DFT results

| Compound | Space group | Case | Functional | Remark | Maximum zone-center phonon frequency (no LO-TO splitting) [1/cm] | experiment |
|---|---|---|---|---|---|---|
| ordered W₀.₅Mo₀.₅O₃ | P4/nmm | - | PET-OMat-S (machine-learned potential) | without LO-TO splitting | 987 | - |
| cuprite Cu₂O | - | +1.5% uniaxial strain along [001] | LDA+U | without LO-TO splitting | 691 | unstrained Cu2O (Pn-3m): highest zone-centre phonon 79 meV (Γ4- (Γ15-) mode) |
| BaSnO₃ | Pm3̄m | at 8 GPa | AM05 | without LO-TO splitting | 682 | BaSnO3 (cubic perovskite, Pm-3m): highest zone-centre phonon 723 cm⁻¹ (single crystal, LO3 mode, flux-grown, far-IR spectroscopy) |
| ordered Ba₀.₅Sr₀.₅TiS₃ | P6̄m2 | - | PET-OMAD-S (machine-learned potential) | without LO-TO splitting | 410 | - |